Formula & Symmetry & System & Functional & Remark & ΔE_f [eV/atom] \\
\hline
Ca2Pd2In & C2/c & - & r2SCAN+SOC & doubtful: it includes the strain energy of another functional's geometry & -0.77 \\
PtTeSe4 & C2/m & - & HSE06+D3(BJ) & doubtful: it includes the strain energy of another functional's geometry & -0.06 \\
Zr4S5SeTe2 & #6 & two-dimensional crystal, thickness 1 layer & DFT-LDA & doubtful: it includes the strain energy of another functional's geometry & -1.37 \\
Li2RaGeTe4 & I-42m & - & r2SCAN meta-GGA & - & -1.02 \\
BiSnSe & #156 & two-dimensional crystal, thickness 1 layer & rVV10 & - & -0.13 \\
Bi2SbTe4 & Imma & - & r2SCAN meta-GGA & - & -0.14 \\
CdK2Cs2AsP & #160 & - & WC & - & -0.47 \\
Ba2In & Pnma & - & r2SCAN meta-GGA & - & -0.43 \\